First-principles data

## Zr3AlC2 MAX phase in P6_3/mmc, element: Al
PBEsol, harmonic results
lowest optical phonon at Γ (negative if imaginary) by PBEsol: 54 cm⁻¹
highest phonon at Γ without the LO shift by PBEsol: 601 cm⁻¹
lowest phonon among the waves that double the cell (negative if imaginary) by PBEsol: 35 cm⁻¹
most imaginary phonon (negative, or 0 if there is none) by PBEsol: 0 cm⁻¹
top of the phonon spectrum by PBEsol: 630 cm⁻¹
mean phonon frequency by PBEsol: 318 cm⁻¹